DFT results

LDA on r²SCAN+rVV10 geometries gives an isolated slab of 6 cation layers cleaved from bulk α-Ga2O3 (corundum, R-3c) along the (0001) plane (5.0 x 5.0 x 13.4 Å reference cell for hkl, uncovered surfaces) (remark: not checked against measurements) a surface energy (mean of both faces) of 1.3 J/m², an energy relative to the bulk β (C2/m) phase of 284.1 meV per cation, an energy of the crystal that it was cut from relative to the bulk β (C2/m) phase of -6.1 meV per cation and a magnitude of the difference between its faces' vacuum levels of 0.01 eV. HSE predicts that a silicon–carbon divacancy (Va_Si–Va_C) in 4H-silicon carbide (4H polytype, charge -3, spin 1/2, on the hexagonal site of C and the quasi-cubic site of Si, about Cs symmetry, nucleus: Si with 3 C at 1.90 to 1.95 Å, 3.06 Å from the atom with the most spin, mean of 2 alike) has a net spin on the atom (in its Voronoi cell) of 0.099 electrons, a net s spin on the atom (in its PAW sphere) of 0.006 electrons, a net p spin on the atom (in its PAW sphere) of 0.021 electrons and a net d spin on the atom (in its PAW sphere) of 0.011 electrons. r²SCAN+rVV10 predicts that the tetragonal (P42/nmc) phase of Hf0.5Zr0.5O2 doped with Al on 12.5% of cation sites, with 3.12% of the O sites vacant for charge compensation (0% biaxial strain relative to the polar phase's (001) plane, lowest-energy orientation for this phase, one Hf14Zr14Al4O62 SQS cell) (remark: the tetragonal cell is distorted, and is tetragonal only on average) has a mean Bader charge of Al of 2.58 e, a mean Bader charge of Hf of 2.73 e, a mean Bader charge of Zr of 2.69 e and a mean Bader charge of O of -1.39 e. optB88-vdW//r²SCAN+rVV10 predicts that the reaction SiMe3(NMe2) → SiMe3* + NMe2* (with further changes of bonds; SiMe3(NMe2) = (dimethylamino)trimethylsilane) on Cu native-oxide surrogate, Cu2O(100) with 5.6 bridging OH per square nanometer (1.43 nm² supercell) (remark: r2SCAN+rVV10 missed its lab check on barriers) has an activation barrier (from the adsorbed state) of 1.57 eV and a transition-state energy (relative to the separated reactants) of 0.54 eV. rev-vdW-DF2 gives AlH3(N(CH3)3) adsorbed on Al-terminated θ-CuAl2(001) precovered with 8.2 Cl per nm² (surface cell area 1.46 nm²) (remark: this method missed its lab check on clean surfaces; the surface itself rearranges; it binds differently on the clean surface) a change in adsorption energy from the clean surface (positive if weaker) of -0.36 eV. r²SCAN+rVV10 gives the reaction O-H* + Ru(EtCp)2 → O-Ru(EtCp)* + EtCpH (Ru(EtCp)2 = bis(ethylcyclopentadienyl)ruthenium) at a full inhibitor layer of CF3COOH (bound by CF3COOH + OH* → C2O2F3* + H2O; 3.4 per nm²), less one molecule per cell, on OH-terminated amorphous SiO2 (4.1 OH nm⁻²) (1.45 nm² supercell) (remark: not checked against measurements; one patch of a glass that a learned potential made; the slab has a lower form) a reaction energy (from the separated reactants to the adsorbed products) of 1.05 eV. HSE predicts that the Li interstitial (Li_i) in α-aluminum oxide (space group R-3c, No. 167) has a distance from the Li atom to its nearest neighbour, O (charge +1) of 1.92 Å. rev-vdW-DF2//r²SCAN+rVV10 predicts that the reaction Zn(NMe2)2* → Zn vacancy + Zn(NMe2)2(g) at a top Zn atom (originally bonded to 4 F and 1 O) on F-terminated wurtzite ZnO(10-10) with 11.9 F/nm² (1.34 nm² surface cell) (remark: not checked against measurements; the last uptake includes an O atom's return to its site; the surface is metastable, as it has a lower form) has a desorption energy of the etch product of 3.18 eV. RPBE on rescaled PBEsol geometries gives adsorbed Se* on the (111) facet of Cu (copper) (space group Fm-3m, No. 225) (unreconstructed stepped (332) slab, type-B close-packed step edge with a triangular microfacet, terraces 11.7 Å across, 7.6 Å of step per Se atom) (remark: not checked against measurements) a binding energy to the step (from its best terrace site to its best step site, positive if it gathers at steps) of 0.22 eV, a change in the step energy per length (on moving the Se from the terrace to the step) of -28 meV/Å, a log10 of the ratio of its best step site's occupancy to its best terrace site's (dilute Boltzmann estimate at 25 °C) of 3.6, a log10 of the ratio of its best step site's occupancy to its best terrace site's (dilute Boltzmann estimate at 200 °C) of 2.3 and a log10 of the ratio of its best step site's occupancy to its best terrace site's (dilute Boltzmann estimate at 400 °C) of 1.6. r²SCAN+rVV10 on rescaled rev-vdW-DF2 geometries gives Al in place of one Co atom 4.1 Å below the Al/Co-terminated CoAl(110) surface (remark: the same calculation in rev-vdW-DF2 missed its lab check on pure metals; the slab may have a lower magnetic state) a substitution energy (Al taken from solid Al, Co returned to ferromagnetic solid Co) of 1.74 eV. CCSD(T)//ωB97X-D3(BJ) gives the TaF2(OH) + F⁻ channel of DEA to gaseous TaF3(OH) (remark: not checked against measurements) a thermochemical threshold energy at 0 K of 2.30 eV. ωB97M-V//ωB97X-D3(BJ) gives gaseous NbOCl2 (name: dichlorooxoniobium) (remark: not checked against measurements; a ground state's spin is unsure) an adiabatic electron affinity of 2.16 eV and an anion vertical detachment energy of 2.44 eV.